Within DFT (PBEsol), AlInPt₂Ta₂ (P4̄m2) is found to have a mean electron mass of 0.19 electron masses. A 2D sheet of HgPoSe₂ (C2/m) (N = 4 layers) was studied in rVV10 (remark: doubtful: the gap is so narrow that the bands may be inverted), where its mean electron mass equals 0.26 electron masses.